Simulation summary

At the r2SCAN level, CaPd2As2 (I4/mmm, no. 139) shows a r2SCAN resistivity of a square wire of width 8 nm at 300 K, including any spin-orbit correction of 26.8 micro-ohm cm, a Drude relaxation time at 300 K (r2SCAN, with any spin-orbit correction) of 7.5 fs, a Ziman resistivity ρe-ph at T = 77 K (r²SCAN plus SOC correction, if any) of 5.53 micro-ohm cm, an intraband plasma energy at the r2SCAN level of 4.96 eV, a phonon-limited TCR at 300 K (r2SCAN, including any SOC correction) of 0.346 % per K and a ratio of worst-direction to best-direction resistivity in r2SCAN, after any SOC correction of 2.35.
According to r2SCAN, a cubic BaNbO3(211) slab has an E_surf of 1.49 J/m².
At the r2SCAN level, LaNb3O9 (C2/m, no. 12) shows an electronic contribution to the dielectric constant from r2SCAN of 5.42.
At the r²SCAN+rVV10 level, SrInBi (P4/nmm, no. 129) shows a formation energy of -0.59 eV per atom.
According to r2SCAN, FePt5 (Cmmm, no. 65) has a magnetization M of 0.87 μB per atom.
At the Boltzmann transport at a constant relaxation time (r²SCAN's bands fitted to HSE06's, with spin-orbit coupling) level, Cd2ZnTe3 (Cc) (temperature: 900, bands: hse06, doping: 19) shows a Seebeck coefficient at 900 K and an electron concentration of 10¹⁹ cm⁻³ in the constant relaxation time approximation of -174 uV/K, an electron conductivity effective mass at 900 K and a carrier concentration of 10¹⁹ cm⁻³ of 0.14 m_0, a Fermi surface complexity factor at an electron concentration of 10¹⁹ cm⁻³ and 900 K of 0.8, an n-type PF_max (900 K, τ = 10 fs) of 6.2 μW/(cm K²), a best-axis power factor S²σ at optimal electron doping at 900 K for a relaxation time of 10 fs of 6.3 μW/(cm K²) and a peak σS² along the most favorable axis relative to σS² along the least favorable axis at equal n-type doping (900 K) of 1.0.
At the r²SCAN+U level, Rb2NaCrF6 (Fm-3m) shows a formation energy of -3.15 eV per atom.
According to HSE06, BaY4Si5O17 (P2_1/m, no. 11) has a calculated E_gap of 6.64 eV.
According to r²SCAN+rVV10, Sc4GeTe4 (C2/m, no. 12) has a formation energy of -1.34 eV per atom.
At the r²SCAN+rVV10 level, a double perovskite Ba2SmSbO6(100) slab shows an E_surf of 1.30 J/m².
According to r²SCAN+rVV10, from the optical spectrum, Cs6Hg4Cd (P63mc) has a plasma frequency of the Drude term of 1.16 eV.
At the AMSET without the carriers' screening of phonons (r²SCAN's bands fitted to HSE06's, with spin-orbit coupling) level, Si2TeSe2 (Cc, no. 9) shows a polar optical phonon (POP) fraction of intrinsic hole scattering at 600 K of 74 %, a thermoelectric power factor (PF) anisotropy ratio, best/worst axis, with hole doping optimized for the best axis (AMSET, T = 600 K) of 7.3, a doping-optimised p-type AMSET power factor along the most favourable axis at 600 K of 10.0 μW/(cm K²), a σ (p = 10¹⁹ cm⁻³, 600 K, AMSET) of 8 S/cm and an AMSET-calculated mobility at 600 K for a hole concentration of 10¹⁹ cm⁻³ of 5 cm² V⁻¹ s⁻¹.
At the r2SCAN level, Ti4GaN2 (Cmcm, no. 63) shows an intraband plasma energy at the r2SCAN level of 3.07 eV, a r2SCAN square-wire resistivity ρ (w = 8 nm, T = 300 K) of 26.4 micro-ohm cm, a Ziman resistivity ρe-ph at T = 77 K of 2.95 micro-ohm cm, a τ_Drude (300 K, r2SCAN) of 14.4 fs, a phonon-limited (1/ρ)(dρ/dT) at T = 300 K from r2SCAN of 0.431 % per K and a maximum-to-minimum directional resistivity ratio from the r²SCAN functional of 4.07.
At the HSE06 level, zinc molybdenum oxide (P2/c, no. 13) shows a calculated Eg (direct) of 3.57 eV and a calculated band gap with SOC of 3.56 eV. When ZnMoO4 (P2/c) is measured, the band gap is 3.22 eV (wolframite).
According to PBEsol, Sc2In2Se (R-3m, no. 166) (wavelength: 633, thickness: 10) has a minimum plasma energy over polarizations of 3.55 eV, a plasma frequency anisotropy ωp,mid/ωp,max along the principal axes of 1, a 633 nm reflectivity of 57 %, a localised surface plasmon Q factor (−ε1/ε2) for 633 nm light of 0.30, a L* colour parameter of 76 and a red–green coordinate a* of 6.
According to r²SCAN+rVV10, NaTaN2 (R-3m, no. 166) has a formation energy of -1.16 eV per atom.
At the perturbation theory (r²SCAN) level, Bi2Ga4O9 (P21212) (temperature: 900, bands: hse06, carriers: electrons, doping: 19) shows a clamped-ion permittivity ε∞ used for AMSET transport calculations of 4.3.
At the HSEsol level, Cd4BeTe5 (I-4, no. 82) shows a magnetization M of 0.00 μB per atom.
According to G₀W₀@r²SCAN, Li2Pt2Sn (P-1, no. 2) has a G0W0 electron lifetime at 2 eV of 8.2 fs, a mean free path for inelastic scattering of 2 eV electrons at the G0W0 level of 6.2 nm, a mean free path for inelastic scattering of 5 eV electrons at the G0W0 level of 1.6 nm, a G0W0 quasiparticle lifetime of holes 2 eV below the Fermi level of 8.9 fs and an inelastic mean free path (IMFP) of 2 eV holes from G₀W₀ of 1.8 nm.
According to r2SCAN, the (102) surface of Ta4SiB (P4/mcc) has a work function Φ of 4.21 eV.
At the DD-r²SCANH with spin-orbit coupling level, YAlSe3 (Pm, no. 6) shows a calculated E_gap of 3.03 eV.
At the r2SCAN level, the (111) surface of RhCu2Ga7 (P4/mnc) shows an E_surf of 0.87 J/m².
At the r2SCAN level, pyrite-type GeN2 shows a formation energy of 0.20 eV per atom.
At the HSE06 with spin-orbit coupling where it matters, over all directions level, Cu2HgSiTe3S (Cm, no. 8) shows an electron band mass of 0.21 m_0.
At the PBEsol level, BaCuBi (P6_3/mmc, no. 194) shows a formation energy of -0.56 eV per atom.
At the r2SCAN level, the (201) surface of LuNi4P2 (P42/mnm) (no spin) shows an E_surf of 1.82 J/m².
At the r2SCAN level, Y4InN3 (Cmcm, no. 63) shows a shear modulus of 83 GPa and a Young modulus of 202 GPa.
According to r2SCAN, La2ZnSb4 (P-4m2, no. 115) has a formation energy of -0.94 eV per atom.
According to r²SCANh, Sr2DyTaO6 (P2_1/c, no. 14) has a mass per unit volume of 7.29 g cm⁻³ and a decomposition energy ΔEd (compound minus competing phases) of -45 meV atom⁻¹.
At the r2SCAN level, a Hf3InO(001) slab (Cmcm, no. 63) shows an E_surf of 1.62 J/m².
According to strained cells' levels (r²SCAN, without spin-orbit coupling), K2Mg3SiP4 (Ibam, no. 72) (temperature: 900, bands: hse06, carriers: holes, doping: 19) has a valence-band deformation potential of 2.0 eV.
According to HSE06, with r²SCAN's spin-orbit correction, Rb2PtC2 (P-3m1, no. 164) has a calculated absorber energy bandgap (Eg) in the photodiode of 1.50 eV.